[PBEsol] Zr3AlO (Cmcm): volume = 16.8 Å³ per atom
[DD-r2SCANH] C6H4Br2O2S (Pc), -2% biaxial strain in the (001) plane: calculated smallest direct gap = 5.547 eV
[PBEsol] LiNaRaSe4Sn (I-4): onset of strong absorption (10 per μm) = 2.459 eV, reflectance at 589 nm = 26.47 %, refractive index at 589 nm = 3.114, extinction coefficient at 589 nm = 0.127, refractive index at 193 nm = 1.697, extinction coefficient at 193 nm = 2.005
[PET-OMat-S (machine-learned potential)] cadmium nitride (R-3c): bulk modulus = 92 GPa